Crystal	Case	Functional	Lowest Wiberg bond order from Sc to the ligand's phosphoryl O	Highest Wiberg bond order from Sc to the ligand's phosphoryl O	Lowest Wiberg bond order from Sc to water	Highest Wiberg bond order from Sc to water
aqueous [Sc(C2H5O7P2)(H2O)4]	pentagonal bipyramidal, singlet, ligand bound by 3 phosphoryl O, protonated at alcohol O and phosphoryl O; ligand, in any protonation state: 1-hydroxyethane-1,1-diphosphonate	ωB97M-V/SMD//B3LYP-D4 with no outer waters	0.40	0.52	0.29	0.33